Computed values

Q: What does DFT (r2SCAN) give for tetragonal NaNbO3 (P4/mbm)?
A: The energy separation between the two highest valence bands is 0.00 eV.